DFT results

Lu2LaYB16 [Pm, monoclinic] by DFT (PBEsol) -> volume 10.0 Å³/atom
ordered Mg0.75Zn0.25O [R-3m, rhombohedral] by r2SCAN meta-GGA -> volume 9.4 Å³/atom
BiTeCl (bismuth tellurium chloride) [P63mc, hexagonal] by r²SCAN+rVV10 -> volume 33.1 Å³/atom
Au2Cu [P-3m1, trigonal] by SevenNet-0 (machine-learned potential) -> volume 16.4 Å³/atom